Simulation summary

We ran PBEsol on Sc5SiS4 (I4/m) and found that its formation energy from the elements is -1.78 eV atom⁻¹.
When the (001) facet of ZrCu (Cm, #8) is calculated with r²SCAN, the specific surface energy is 1.64 J/m^2.
We ran r²SCAN on HfMn6Sn6 (P6/mmm, #191) and found that its volumetric mass density is 8.38 g cm⁻³, its energy above the convex hull of competing phases is 15 meV atom⁻¹, its cohesive energy is 3.56 eV atom⁻¹ and its DOS at EF is 0.77 per eV per atom.
We ran the study of doping limits (r²SCAN, against HSE06's band edges) on α-quartz GeO2 (P3121) and found that its p-type dopability limit above the valence band edge is 1.39 eV.
We ran r²SCAN, against HSE06's band edges on an Al_i center in moganite-type AlPO4 (P2/c, #13) and found that its EC − ED is 2.42 eV, its acceptor transition level relative to the valence band maximum is 5.68 eV and its ionisation energy of the defect's deepest level with respect to the closer band edge is 3.84 eV.
When Cd24Zn7WO32 (Cm, #8) is calculated with r²SCAN, the average volume per atom is 15.4 Å^3/atom.
We ran r²SCAN+rVV10 on Ag16ZnGa8Al7Te32 (I-4) and found that its volumetric mass density is 5.69 g cm⁻³, its energy above the convex hull of competing phases is 5 meV atom⁻¹, its cohesive energy is 3.18 eV atom⁻¹ and its DOS at EF is 0.18 per eV per atom.
When Ga10Si2O19 (Cmc21, #36) is calculated with HSE06, the calculated electronic band gap is 4.11 eV.
We ran r²SCAN+rVV10 on the (010) facet of Sc4Bi3Te (Cmmm, #65) and found that its specific surface energy is 0.65 J/m^2.
When Dy2FeN3 (Immm, #71) is calculated with HSE06 (remark: 4f levels left out), the calculated smallest direct band-gap energy Eg,dir is 1.39 eV.
When BaLaMgRuO6 (I-4, #82) is calculated with r²SCAN, the net spin moment is 0.00 Bohr magnetons per atom.
When SmScO3 (Pnma) is calculated with a search for hops corrected in HSE06 (with a learned potential, which alone relaxed some or all structures), the HSE06 migration barrier of interstitial H along the lowest-energy path is 0.579 eV.